monoclinic FeCo4Ge (C2/m, No. 12)
functional: HSE06 hybrid DFT
calculated VBM–CBM gap: 0.00 eV